According to PBE bands matched to HSE06, with golden-rule ionisation and PBE phonon scattering in an energy-diffusion equation, an AlAs region 0.6 µm thick with a doping level of 2 × 10¹⁵ cm⁻³ has an E-field for a hole avalanche coefficient β_p of 10⁴ cm⁻¹ of 0.537 MV/cm.

According to PBE bands matched to HSE06, with golden-rule ionisation and PBE phonon scattering in an energy-diffusion equation, 1.4 µm of Ga2AsP, doped to 1e15 cm⁻³ has an E-field for a hole avalanche coefficient β_p of 10⁴ cm⁻¹ of 0.420 MV/cm.